Simulation summary

- an interstitial O2 molecule in amorphous In-Ga oxide (In:Ga = 1:2), at a site beside a void where it rests at charge 0 as a triplet O2 molecule, with O bonded to In at 2.48 Å, and O bonded to no metal: HSE06 (relaxed in HSE06) (remark: a learned potential made the glass; not checked against measurements, and a related check on crystals missed; one site in one model) (0/-2) level's depth below the conduction band minimum 0.82 eV, (0/-1) level's depth below the conduction band minimum 0.84 eV, (-1/-2) level's depth below the conduction band minimum 0.79 eV
- O interstitial in amorphous Ga-Zn-O (Ga:Zn = 5:1), at a site where it rests at charge 0 as a peroxide ion, with O bonded to Ga at 1.87 Å, and O bonded to Ga at 1.87 Å, Ga at 2.11 Å: r²SCAN (remark: a learned potential made the glass; not checked against measurements, and a related check on crystals missed; a single hole may be bound too weakly; one site in one model; includes a lasting rearrangement of the glass) (0/-1) level's depth below the conduction band minimum 1.61 eV, (-1/-2) level's depth below the conduction band minimum 1.87 eV, (0/-1) level relative to the valence band maximum 0.78 eV, (-1/-2) level relative to the valence band maximum 0.52 eV